tetragonal ZrNbFe2Co2AlSn [P-4m2, tetragonal], (112) surface plane / r2SCAN+rVV10 / surface energy 2.27 J/m²
CuFe2GeC2O4F12 [C2/c], (100) surface / r2SCAN+rVV10 / surface energy 0.50 J/m²
GaAlN2 [Pmc21], (130) surface / DFT-r2SCAN / surface energy 2.19 J/m²
cubic Hf4MnCo3 [Im-3m, cubic], (321) surface plane / r2SCAN+rVV10 / surface energy 2.65 J/m²
hexagonal Zr2Nb6Fe11 [P-6m2, hexagonal], (10-14) surface plane / DFT-r2SCAN / surface energy 2.58 J/m²
trigonal HfZr3Re6Zn2 [P3m1, trigonal], (0001) surface plane / DFT-r2SCAN / surface energy 1.73 J/m²
cubic PaN2 [Fm-3m, cubic], (210) surface plane / DFT-r2SCAN / surface energy 0.15 J/m²
Ta6IrAu [Pm-3], (100) surface / DFT-r2SCAN / surface energy 2.78 J/m²